- (101) face of alpha-cristobalite (SiO2) bearing 4.9 fluorine atoms per square nanometer, N atom (bonded to H and 2 C, and to Si of the surface) of intact adsorbed HNMe2, coverage 0.61 × 10¹⁴ cm⁻²: PBEsol ΔSCF on r2SCAN+rVV10 geometries (remark: its lab check passed, but had no case like this) N 1s binding energy (referenced to the vacuum level of the adsorbate-free surface, calibrated to one measured line) 407.04 eV
- bare (0001)-oriented β-Si3N4 surface, surface N atom (bonded to 2 Si, and to C of the adsorbate; 0.4 Å below the adsorbate-free surface's top heavy atom) beside intact adsorbed acetylacetone (enol), coverage 0.67 × 10¹⁴ cm⁻²: r2SCAN ΔSCF on r2SCAN+rVV10 geometries (remark: its lab check passed, but had no case like this; the surface is metastable, as it has a lower form; at best metastable, as a reacted form is lower) N 1s binding energy (referenced to the vacuum level of the adsorbate-free surface, calibrated to one measured line) 403.35 eV, nitrogen 1s core-electron binding energy shift (ΔCEBE) from the same level in the substrate 0.72 eV, initial-state contribution to the N 1s core-level shift relative to the substrate peak 0.35 eV, core-hole screening contribution to the N 1s BE shift relative to the substrate signal 0.37 eV